DFT results

Compound  System  Method  Remark  Result
bare Pnma-NiSi(010) (shortest cell edge along b)  Br atom (bonded to Si of the surface) of reacted TiBr4 (split into Br3Ti (on Ni and Si) and Br (on Si)), areal coverage of 0.89 per square nanometer  PBEsol ΔSCF on r2SCAN+rVV10 geometries  its lab check passed, but had no case like this; the thin slab distorts; the surface is metastable, as it has a lower form; other products may be lower  Br 3d5/2 core-level binding energy (CLBE, Fermi-level reference, aligned to one measured peak) 68.87 eV
bare (001) surface of C54-TiSi2  Br atom (bonded to Ti, and to Ti of the surface; Br-Ti 2.52 Å, Br-surface Ti 2.58 Å; one of 2 alike) of intact adsorbed TiBr4, areal coverage of 0.64 per square nanometer  r2SCAN ΔSCF on r2SCAN+rVV10 geometries  its lab check passed, but had no case like this; the thin slab distorts; the surface is metastable, as it has a lower form; partly dissociated, with a bond stretched by over 18%  Br 3d5/2 core-level binding energy (CLBE, Fermi-level reference, aligned to one measured peak) 69.45 eV
clean hexagonal La2O3(0001)  Br atom (bonded to 2 La of the surface; accepting an H bond from O) of reacted HBr (split into Br (on La) and H (on O)), areal coverage of 0.83 per square nanometer  PBEsol ΔSCF on r2SCAN+rVV10 geometries  its lab check passed, but had no case like this; other products may be lower; a little less sure, as it converged slowly  Br 3d5/2 core ionization energy (relative to the vacuum level of the surface with no adsorbate, calibrated using one experimental peak) 72.94 eV
a-Si3N4 whose surface holds 4.3 F and 4.3 NH per nm²  Br atom (no bond to the surface; accepting 2 H bonds from N) of reacted HBr (split into Br (with no bond to the surface) and H (on N)), areal coverage of 0.86 per square nanometer  PBEsol ΔSCF on r2SCAN+rVV10 geometries  its lab check passed, but had no case like this; one small patch, and a learned potential made the glass; the surface is metastable, as it has a lower form; other products may be lower  Br 3d5/2 core ionization energy (relative to the vacuum level of the surface with no adsorbate, calibrated using one experimental peak) 72.11 eV